Simulation summary

CuAlSeTe [I212121], neutral Te vacancy, 32-atom cell, from the pure elements / PBEsol / formation enthalpy 2.73 eV
ordered In$_{0.5}$Al$_{0.5}$P$_{0.75}$As$_{0.25}$ [Fmm2, No. 42], Sn$_{As}$, 1 out of 4 / r²SCAN / lattice constant a 8.033 angstrom / length of lattice vector b 8.200 angstrom / lattice constant c 11.63 angstrom / mean distance between the dopant and its 4 nearest neighbours 2.684 angstrom / relative change in mean atomic volume 1.577 %
GaZr$_2$Hf$_2$Si [C2, No. 5] / WC / N(E) within ~0.4 eV of E$_F$ 0.839 states/eV per atom
AlZn$_2$Pt [P6$_3$/mmc, No. 194], Pt$_{Zn}$ (q = 0), relative to the pure elements, supercell of 32 atoms / vdW-DF-cx (remark: doubtful: it includes the strain energy of another functional's geometry) / formation enthalpy -0.41 eV